{"compound": "TiHfAu", "space_group": "P-3m1", "system": "on the lattice of TiNbAu", "method": "HSE06", "density of states within about 0.2 eV of the Fermi energy [states/eV per atom]": 0.858}
{"compound": "211 MAX phase Ta2AlC", "system": "+2.4% biaxial strain in the (10-10) plane", "method": "PBEsol+SOC", "density of states within about 0.2 eV of the Fermi energy [states/eV per atom]": 0.367}
{"compound": "ScNi4Cd", "space_group": "F-43m", "system": "on the lattice of ScNi4Zn", "method": "WC", "density of states within about 0.2 eV of the Fermi energy [states/eV per atom]": 0.657}
{"compound": "AuCu6Zn", "space_group": "P4/mmm", "method": "PBEsol", "density of states within about 0.2 eV of the Fermi energy [states/eV per atom]": 0.265, "polycrystalline shear modulus in the Voigt-Reuss-Hill approximation [GPa]": 52.73, "Young's modulus E in the Hill approximation [GPa]": 142.7, "C11 [GPa]": 249.2, "C12 [GPa]": 101.3, "C13 [GPa]": 140.9}